Task: estimate the GGA-PBE result for RuAl2 (I4/mmm) (under biaxial strain of +1% in the (001) plane, other dimensions fixed).
Answer: strain energy per atom 3.338 meV/atom and ⟨σ_∥⟩ (tension positive) 3.812 GPa

Task: estimate the GGA-PBE result for Cu3NbSe3S (R3m) (under biaxial strain of -1% in the (11-20) plane) (remark: doubtful).
Answer: CBM effective mass 1.11 m_0